Pd3 Sn1 (space group Fm-3m, No. 225) by RPA@r2SCAN (remark: doubtful: it includes the strain energy of another functional's geometry) => formation energy -0.55 eV/atom
TCNE (space group P21/c, No. 14) by rev-vdW-DF2 => volume 15.1 Å³/atom
Al1 Cu1 S1 Se1 (space group I212121, No. 24) by HSE06 => calculated smallest direct gap 2.668 eV
Hg1 Se1 Te4 Zn4 (space group P1, No. 1), +2.4% equibiaxial strain in (001) by MGGAC => electron effective mass 0.14 m_e
CuY (space group Pm-3m) by PBEsol => density of states within about 0.2 eV of the Fermi level 0.583 states/eV per atom, mean Fermi velocity 5.839 10⁵ m/s
Ag1 Au5 Pd6 (space group P2/m, No. 10) by PBEsol => lattice constant a 4.873 Å, lattice constant b 5.609 Å, lattice constant c 6.880 Å, density 15.29 g/cm³, mean distance to the nearest neighbour 2.799 Å, β of the conventional cell 90.32 °
Ac1 Ba2 I2 La1 O4 (space group Pm, No. 6), Amm2 atomic arrangement with 76% mixed pairs by PBEsol => energy relative to the Amm2 order with 53% unlike pairs -7.040 meV/atom
Br3 Rb1 Ta1 (space group P63/mmc, No. 194) by WC (remark: doubtful: a missing or small moment may come from starting with too little spin, or none) => density of states within about 0.2 eV of the Fermi level 0.063 states/eV per atom
Si6 V1 W2 (space group Immm, No. 71), at 8 gigapascals by rev-vdW-DF2 => volume 12.9 Å³/atom
Fe1 O6 Ru1 Sr2 (space group C2/m, No. 12) by r²SCAN => magnetic moment 0.76 μB/atom
BaNiO2 (space group P3121) by TM => largest spin moment on one atom 1.522 μB
TiNi2Sb (space group Fm-3m), on the lattice of ZrNi2Sb by r²SCAN => calculated band gap 0.00 eV
Nb2WS4Te2 (space group P3m1) by PBEsol+DMFT => calculated band gap 0.00 eV
Ca1 S1 Se1 Y1 (space group R3m, No. 160) by PBEsol => volume 22.5 Å³/atom
Cs2 Hg2 S3 (space group C2/m, No. 12) by PBEsol => formation energy -0.67 eV/atom
Cd2 Mn1 O3 (space group P-3m1, No. 164) by PET-OMat-S (machine-learned potential) => elastic constant C44 43.57 GPa, Poisson's ratio (Hill average) 0.337, longitudinal speed of sound in a polycrystal 5.223 km/s, transverse speed of sound in a polycrystal 2.589 km/s, elastic Debye temperature 368.7 K
S7 Sn4 Te1 (space group P3m1, No. 156), (0001) plane strained biaxially by +3%, remaining dimensions unchanged by MACE-MPA-0+D3(BJ) (machine-learned potential) => energy relative to the unstrained cell 19.09 meV/atom, mean in-plane stress, positive in tension 3.991 GPa
C3H9ClSi (space group P21/m, No. 11) by LDA (remark: doubtful) => hole mass (harmonic mean over directions) 2.019 m_e
Ir1 Pb2 (space group Fm-3m, No. 225) by PBEsol => density of states within about 0.2 eV of the Fermi level 0.400 states/eV per atom, mean Fermi velocity 7.848 10⁵ m/s, shear modulus (Hill average) 29.40 GPa, Young's modulus (Hill average) 80.46 GPa, elastic constant C11 155.1 GPa, elastic constant C12 75.03 GPa
CrB-type manganese monoboride, +0.8% equibiaxial strain in (010) by HISS => density of states within about 0.2 eV of the Fermi level 0.234 states/eV per atom, spin polarisation near the Fermi level -17.70 %, largest spin moment on one atom 2.913 μB
C4H4GaI3N2 (space group P-1) by HISS+SOC => calculated band gap 3.56 eV
Mg2PbSe2Te (space group Cmc21), on the lattice of Mg2CdSe2Te by r²SCAN => calculated band gap 1.92 eV
Ir1 O6 Rb1 Sb1 (space group P312, No. 149), shear strain of +1.8% between the [11-20] and [0001] directions by PBEsol => calculated band gap 0.00 eV
As3 In7 P2 Sb2 (space group R3m, No. 160), +1% strain applied along the [0001] axis by r²SCAN => mean transverse strain -0.226 %
Co3 Ge1 Y3 (space group Cmcm, No. 63) by r²SCAN => volume 18.4 Å³/atom
H6 Rh1 Y1 (space group R-3m, No. 166) by SevenNet-0 (machine-learned potential) => bulk modulus 72 GPa
YBO3 (space group R-3c) by PBEsol => formation energy -3.19 eV/atom
C5 Mo1 Nb1 Si3 (space group R3m, No. 160) by r²SCAN => density of states within about 0.2 eV of the Fermi level 0.383 states/eV per atom
perovskite potassium tantalum oxide by rev-vdW-DF2 => electron effective mass 0.39 m_e [lab value: electron mass 0.5 m_e (density-of-states, degenerate n-type, Schottky barrier tunnelling)]
Ag1 Al1 Y1 (space group P63/mmc, No. 194), cell parameters taken from YZnAl by PBEsol => density of states within about 0.2 eV of the Fermi level 0.657 states/eV per atom
Ba4 H10 Sn1 (space group I4/m, No. 87) by PBEsol => volume 18.5 Å³/atom
tetragonal perovskite barium titanium oxide, +2.4% strain applied along the [110] axis by vdW-DF-C09 => calculated band gap 1.75 eV [lab value: unstrained BaTiO3 (P4mm): band gap 3.4 eV (bulk)]